Calculated properties

At the r2SCAN level, P on C's site next to Sc on Si's site in 4H-SiC [P63mc] (in its lowest form at each charge) (remark: not checked against measurements) shows an algebraically smallest eigenvalue of Pij, the elastic dipole tensor, in the 0 charge state (positive if the crystal expands) of 16.0 eV, an intermediate eigenvalue of the elastic dipole tensor in charge state 0 (positive for lattice expansion) of 35.5 eV and a largest eigenvalue of the defect force-dipole tensor at charge 0 (positive when the defect expands the lattice) of 35.5 eV. According to PBEsol, the Au(W)–Va(W) complex in α-wolfram (minimum-energy geometry along the jump path) (remark: this method missed its lab check) has a lowest eigenvalue of the elastic dipole tensor (positive for lattice expansion) of -13.4 eV, a median of the three elastic dipole tensor eigenvalues (positive when the crystal tends to expand) of -8.6 eV and a largest principal value of the elastic dipole tensor (positive for lattice expansion) of -8.6 eV. At the PBEsol level, interstitial S in rutile GeO2 [P42/mnm] (in the lowest form on its migration path) (remark: a rival form or path lies close; not checked against measurements) shows an algebraically smallest eigenvalue of Pij, the elastic dipole tensor, in the 0 charge state (positive if the crystal expands) of 16.8 eV, an intermediate eigenvalue of the elastic dipole tensor in charge state 0 (positive for lattice expansion) of 24.9 eV and a largest eigenvalue of the defect force-dipole tensor at charge 0 (positive when the defect expands the lattice) of 48.7 eV. At the r2SCAN level, Si on Hf's site next to W on Hf's site in HfZrO4 [Pc] (an ordered alloy, in its lowest form at each charge) (remark: the supercell may bias an open shell's anisotropy; not checked against measurements) shows an algebraically smallest eigenvalue of Pij, the elastic dipole tensor, in the 0 charge state (positive if the crystal expands) of -9.7 eV, an intermediate eigenvalue of the elastic dipole tensor in charge state 0 (positive for lattice expansion) of 0.5 eV and a largest eigenvalue of the defect force-dipole tensor at charge 0 (positive when the defect expands the lattice) of 8.4 eV.